r2SCAN run on NaCu2Ni2Te3 [P-6m2] finished: density = 6.48 g/cm³, energy above competing phases = 91 meV/atom, cohesive energy = 3.36 eV/atom, states at Fermi level = 0.56 per eV per atom
r2SCAN run on parahibbingite (Fe2(OH)3Cl) finished: density = 3.29 g/cm³, energy above competing phases = 42 meV/atom, cohesive energy = 4.06 eV/atom
r2SCAN run on B1 InN finished: density = 8.48 g/cm³, energy above competing phases = 171 meV/atom; vs expt.: InN (wurtzite, P63mc): density = 6.88 g/cm³ (300 K)
r2SCAN run on RhBe2 [I4/mmm, No. 139] finished: density = 6.79 g/cm³, energy above competing phases = 53 meV/atom, cohesive energy = 4.88 eV/atom, states at Fermi level = 0.19 per eV per atom; vs expt.: RhBe2 (phase not stated): density = 6.775 g/cm³ (X-ray density)
r2SCAN+rVV10 run on NaLi2GaP2 [Pmc2_1, No. 26] finished: density = 2.80 g/cm³, energy above competing phases = 68 meV/atom, cohesive energy = 3.05 eV/atom
r2SCAN run on LaOsPtP2 [P4/nmm] finished: density = 11.18 g/cm³, energy above competing phases = 108 meV/atom, cohesive energy = 5.91 eV/atom, states at Fermi level = 0.57 per eV per atom
r2SCAN+rVV10 run on Ra2BaAg3P3 [P-62m, No. 189] finished: density = 6.92 g/cm³, energy above competing phases = 17 meV/atom, cohesive energy = 3.66 eV/atom
r2SCAN run on Sc2Pt2In [P4/mbm, No. 127] finished: density = 10.38 g/cm³, energy above competing phases = 1 meV/atom, cohesive energy = 5.51 eV/atom, states at Fermi level = 0.51 per eV per atom
r2SCAN run on MgFe2Al5 [Pnnm] finished: density = 3.51 g/cm³, energy above competing phases = 78 meV/atom, cohesive energy = 3.75 eV/atom, states at Fermi level = 0.09 per eV per atom
PBE run on KBaUTe3 [C2/m, No. 12] finished: density = 5.62 g/cm³, energy above competing phases = 27 meV/atom, cohesive energy = 3.86 eV/atom, states at Fermi level = 0.53 per eV per atom
r2SCAN+U run on MnReF6 [R-3, No. 148] finished: density = 5.22 g/cm³
r2SCAN run on Rb2CuP3S9 [Cc, No. 9] finished: density = 2.28 g/cm³, energy above competing phases = 15 meV/atom, cohesive energy = 3.46 eV/atom